Calculated properties

Task: estimate the PET-MAD-S 1.6+D3(BJ) (machine-learned potential) result for a sheet of Zr2S3Se [Pmn21] (2 layers).
Answer: energy of cleavage 0.35 J/m^2

Q: What does PBEsol give for a neutral cobalt-site vacancy (V_Co) in LaCoC [P4_2/mmc] (24-atom simulation cell)?
A: The density of states within about 0.4 eV of the Fermi energy is 0.669 states/eV per atom.

Q: What does MS2 give for a neutral actinium-site vacancy (V_Ac) in MgAc2O4 [I4/mmm] (supercell size: 35 atoms, reference: pure elements) (remark: doubtful: it includes the strain energy of another functional's geometry)?
A: The formation energy is 11.13 eV.

Task: estimate the r2SCAN result for a neutral silicon-site vacancy (V_Si) (5-fold site) in Sr2Pt4NiSi3 [P-4m2] (30-atom simulation cell).
Answer: density of states within about 0.4 eV of the Fermi energy 0.615 states/eV per atom

Q: What does HISS give for the (001) facet of YPo [Fm-3m] (15.6 Å thick film)?
A: The calculated band-gap energy is 0.00 eV.

Task: estimate the HSE06 result for La4Ag3Zn [P4/mmm].
Answer: density of states within about 0.4 eV of the Fermi energy 0.775 states/eV per atom

Q: What does r2SCAN give for the (100) facet of Pb4SnTe5 [Immm] (9.1 Å thick film)?
A: The surface energy σ is 0.23 J/m^2.

Q: What does MGGAC give for a film, in (001) orientation, of RhPt2 (approximately 12 Å thick)?
A: The density of states within about 0.2 eV of the Fermi energy is 1.777 states/eV per atom.

Q: What does PBEsol give for a neutral germanium-site vacancy (V_Ge) (5-fold site) in Ca2PdCu4Ge3 [P-4m2] (30-atom simulation cell)?
A: The density of states within about 0.4 eV of the Fermi energy is 0.422 states/eV per atom.

Task: estimate the HSE12 result for the (010) surface of TlHfS2F [P21/m] (5.5 Å film).
Answer: calculated minimum direct band gap 2.259 eV

Q: What does r2SCAN give for antimony replacing sulfur (Sb_S) in Li2CuAsS4 [I-42m] (1/20 substitution)?
A: The calculated width of the largest electronic gap close to E_F is 0.644 eV and the calculated energy separation between the highest filled and lowest empty states is 0.644 eV.

Task: estimate the vdW-DF2 result for the (110) surface of TiFeIrGa [F-43m] (10.5 Å film) (remark: doubtful: it includes the strain energy of another functional's geometry).
Answer: surface energy σ 1.56 J/m^2

Task: estimate the r2SCAN result for gold replacing gallium (Au_Ga) in Ga2S2Te [I4_1md] (1/12 substitution).
Answer: a-axis lattice constant 7.158 Å, cell length c 10.27 Å, ⟨d⟩ from the doped site to its 4 NNs 2.544 Å and relative change in mean atomic volume 0.869 %

Q: What does AM05 give for cubic antiperovskite Ca3SiO?
A: The calculated energy separation between the highest filled and lowest empty states is 0.000 eV.

Q: What does HSE06 give for Ga substituting for Zn in HfCu4Zn4 [I4/mmm] (1 in 12)?
A: The energy of substitution is -0.20 eV.

Task: estimate the vdW-DF3-opt1 result for Cu5P2 [Ibam].
Answer: density of states within about 0.4 eV of the Fermi energy 0.276 states/eV per atom

Task: estimate the PBEsol result for the (001) facet of TiTa5 [P2_1/m] (16.0 Å thick film).
Answer: E_vac − E_F 4.01 eV

Task: estimate the r2SCAN result for a film, in (010) orientation, of TiV6Mo5 (~13 Å thick ({110} of the parent cubic lattice)).
Answer: E_vac − E_F 4.77 eV

Q: What does r2SCAN give for the (100) facet of SnZn2Sb2 [I4cm] (12.5 Å thick film)?
A: The E_vac − E_F is 4.98 eV.

Task: estimate the HISS result for Pd8Cd5Au3Bi2 [Cm].
Answer: density of states within about 0.4 eV of the Fermi energy 0.281 states/eV per atom

Q: What does PBEsol give for magnesium replacing indium (Mg_In) in Pd3In [Pmmn] (1/8 substitution)?
A: The density of states within about 0.4 eV of the Fermi energy is 0.594 states/eV per atom.

Q: What does HSE06 give for Mg4PdAg2 [R-3m]?
A: The density of states within about 0.4 eV of the Fermi energy is 0.287 states/eV per atom.

Q: What does r2SCAN give for nickel replacing palladium (Ni_Pd) (site 3 of 4) in keithconnite (Pd20Te7) (1/20 substitution)?
A: The density of states within about 0.4 eV of the Fermi energy is 0.450 states/eV per atom.

Q: What does GAM give for CeCoSb2 [P4/nmm]?
A: The density of states within about 0.2 eV of the Fermi energy is 1.985 states/eV per atom, the spin polarisation of the electronic states near the Fermi level is 63.25 % and the maximum site-projected spin moment is 1.092 μ_B.